Sn$_{2}$Si$_{5}$CGe$_{6}$ [P1, #1], neutral tin vacancy, vs. pure elements, 42 atoms/cell
functional: r2SCAN
remark: doubtful
formation energy: 3.07 eV

InCrS$_{3}$ [Cmc2$_{1}$, #36], two-dimensional crystal, layer count 1
functional: r2SCAN
valence band maximum below the vacuum level: 6.56 eV

Ba$_{3}$Pd$_{4}$Au$_{4}$ [I$\bar{4}$2m, #121], neutral gold vacancy, vs. pure elements, 33 atoms/cell
functional: r2SCAN
formation energy: 1.34 eV

Ti$_{2}$Ni [I4/mmm, #139], (101) slab, 14.2-Å-thick slab
functional: MS1
E$_{vac}$ − E$_{F}$: 3.07 eV

Ag$_{7}$Cu$_{3}$ [P4/mmm, #123]
functional: BEEF-vdW
remark: doubtful: it includes the strain energy of another functional's geometry
formation enthalpy: 0.06 eV atom⁻¹

TiAl3-type Pd$_{3}$In [I4/mmm, #139], substitutional silver on the indium site, site fraction 1/8
functional: r2SCAN
substitutional energy: 1.83 eV

SrBi$_{2}$ZrO$_{6}$ [R3, #146], neutral zirconium vacancy, supercell size: 40 atoms
functional: PBEsol
calculated energy gap between occupied and unoccupied states: 0.516 eV

PdAu$_{3}$ [Pmm2, #25], neutral oxygen at an interstitial site, 32-atom supercell, Au-rich conditions
functional: BEEF-vdW
remark: doubtful: it includes the strain energy of another functional's geometry
formation energy: 2.04 eV

HfTi$_{7}$N$_{8}$ [C2/m, #12], substitutional zirconium on the titanium site (site 4 of 4), site fraction 1/21
functional: r²SCAN+SOC
remark: doubtful: it includes the strain energy of another functional's geometry
substitutional energy: 0.41 eV

VBr$_{2}$I [Cmcm, #63], neutral vanadium vacancy, supercell size: 32 atoms
functional: r²SCAN+D3(BJ)
average outward displacement of the defect's nearest neighbors: 0.046 Å
max. displacement of host atoms: 0.336 Å

Ba$_{2}$VO$_{4}$ [I4/mmm, #139], (001) slab, 6.6-Å-thick slab
functional: vdW-DF-cx
net magnetic moment μ: 0.09 μB/atom

Sr$_{2}$RhZn [R3m, #160], (11$\bar{2}$0) slab, 6.5-Å-thick slab
functional: BLYP
E$_{vac}$ − E$_{F}$: 1.67 eV

Zr$_{4}$NiBi$_{2}$ [I4/mcm, #140], (101) slab, 11.5-Å-thick slab
functional: r2SCAN
D(E) averaged from about 0.2 eV below to about 0.2 eV above E$_{F}$: 0.882 states/eV per atom

Ni$_{2}$Si [I4/mmm, #139]
functional: PET-OMat-S (machine-learned potential)
remark: doubtful
single-crystal elastic constant C44: 70.10 GPa
polycrystalline Poisson's ratio ν (Hill average): 0.379
polycrystalline longitudinal elastic wave velocity v$_{l}$: 6.198 km s⁻¹
shear sound speed (polycrystalline): 2.739 km s⁻¹
Debye temperature (elastic): 397.1 K

Mg$_{3}$Y$_{3}$CuSi$_{2}$ [P$\bar{6}$2m, #189], neutral magnesium antisite on the silicon site, vs. pure elements, 27 atoms/cell
functional: PET-OMAD-S (machine-learned potential)
formation energy: 2.56 eV

AuAlS$_{2}$ [C2/c, #15], (001) slab, 5.8-Å-thick slab
functional: HSE06
calculated band gap: 3.02 eV